First-principles data

## Al6P3As2Sb (No. 8), neutral missing aluminum atom (VAl) (site 1 of 6), 36-atom cell, from the pure elements
DFT-r2SCAN results
formation energy: 3.76 eV

## CoSi4 (No. 139)
DFT-r2SCAN results
lattice constant a: 3.721 Å
lattice constant c: 10.06 Å

## PoBiBr (No. 156), 2D form, 3 layers
r2SCAN+D3(BJ) results
remark: doubtful: the k-mesh, or the interpolation on it, may be too coarse
work function: 3.67 eV

## orthorhombic InS (No. 58), scandium substitutional on indium (ScIn), 1 in 16
DFT-HSE06 results
remark: doubtful: it includes the strain energy of another functional's geometry
substitution energy: -1.74 eV

## Ni4PtMo (No. 216), copper substitutional on nickel (CuNi), 1 in 16
HSEsol results
density of states within about 0.4 eV of the Fermi level: 0.547 states/eV per atom

## Zn5NiPd (No. 123), neutral missing nickel atom (VNi), 28-atom cell
DFT-HSE06 results
density of states within about 0.4 eV of the Fermi level: 0.285 states/eV per atom

## L10 PtFe, zinc substitutional on iron (ZnFe), 25% Zn
rSCAN results
density of states within about 0.4 eV of the Fermi level: 0.605 states/eV per atom
spin polarisation near the Fermi level: -59.71 %
net spin moment of the cell: 11.07 μB
largest spin moment on one atom: 3.311 μB

## WHfBaN4 (No. 11), (110) surface, 7.9 Å film
PET-OMAD-S (machine-learned potential) results
surface energy: 0.88 J/m2

## Sn2Lu (No. 63)
DFT-r2SCAN results
density of states within about 0.2 eV of the Fermi level: 0.386 states/eV per atom

## InGaAsSb (P-4m2), neutral Cu interstitial, 32-atom cell, from the pure elements
DFT-HSE06 results
remark: doubtful: it includes the strain energy of another functional's geometry
formation energy: 1.43 eV

## Sc2PtPd (P4/mmm), neutral Pd-on-Pt antisite, 32-atom cell, from the pure elements
r2SCAN-L results
remark: doubtful: it includes the strain energy of another functional's geometry
formation energy: 0.79 eV

## NbK2Cl2Br4 (No. 12)
PET-MAD-S 1.6 (machine-learned potential) results
formation energy: -1.69 eV/atom

## CdRb2F4 (No. 139), (001) surface, 20.7 Å film
r2SCAN+rVV10 results
ionization energy: 6.05 eV

## Ti4AlAsN2 (P-6m2), neutral Al interstitial, 32-atom cell
DFT-PBEsol results
density of states within about 0.4 eV of the Fermi level: 0.493 states/eV per atom

## Zn6S3SeTe2 (No. 1)
DFT-r2SCAN results
lattice constant a: 4.025 Å
lattice constant b: 6.955 Å
lattice constant c: 10.61 Å

## Sn6Pd4La, (001)-oriented slab, about 10 Å thick (on the ordered crystal's own axes)
N12 results
work function: 4.06 eV